DFT results

W$_{3}$MoSe$_{8}$ (space group Pmm2) by optB88-vdW -> m$_{h}$* (harmonic average over directions) 0.907 m_0
CdHgZn$_{2}$Te$_{4}$ (space group Cm), +2% [010] uniaxial strain by GGA-PBE (remark: doubtful: the gap is so narrow that the bands may be inverted) -> m$_{h}$* (harmonic average over directions) 0.090 m_0
Ta2O5 (space group Pmmn), +3% biaxial strain in the (100) plane, other dimensions held by GGA-PBEsol -> m$_{h}$* (harmonic average over directions) 2.609 m_0, elastic strain energy 33.04 meV/atom, average in-plane stress (σ$_{xx}$ + σ$_{yy}$)/2 (tensile > 0) 11.71 GPa
Sc2AlN3 (space group Immm), +3% biaxial strain in the (001) plane by r²SCAN -> m$_{h}$* (harmonic average over directions) 0.446 m_0, elastic strain energy 28.36 meV/atom, average in-plane stress (σ$_{xx}$ + σ$_{yy}$)/2 (tensile > 0) 14.14 GPa
AsSbSe$_{2}$Te (space group R3m) by r2SCAN+rVV10 -> m$_{h}$* (harmonic average over directions) 0.095 m_0
HfSnO$_{4}$ (space group R$\bar{3}$m) by LAK -> m$_{h}$* (harmonic average over directions) 1.120 m_0
SrPbTiSnO$_{6}$ (space group Pmmm) by GGA-PBEsol -> m$_{h}$* (harmonic average over directions) 0.579 m_0
alpha-ferric oxide, +4.5% (0001) biaxial strain by r²SCAN (remark: doubtful: the run may have ended in a false, metastable or unconverged electronic or spin state) -> m$_{h}$* (harmonic average over directions) 2.193 m_0, highest spin moment of any atom 4.030 Bohr magnetons; vs measured: unstrained Fe2O3 (α, corundum, R-3c): ordered moment = 5 μB (for Fe)
SrZrO$_{2}$Te (space group P4/mmm) by GGA-PBE (remark: doubtful) -> m$_{h}$* (harmonic average over directions) 1.848 m_0
SrZnH2F2 (space group Cmmm) by GGA-PBEsol -> m$_{h}$* (harmonic average over directions) 0.394 m_0
Zr$_{6}$HfGeO$_{16}$ (space group C2) by GGA-PBE (remark: doubtful) -> m$_{h}$* (harmonic average over directions) 2.245 m_0
MgAl$_{2}$S$_{2}$Se$_{2}$ (space group R$\bar{3}$m), -0.8% (0001) biaxial strain by SCAN -> m$_{h}$* (harmonic average over directions) 0.998 m_0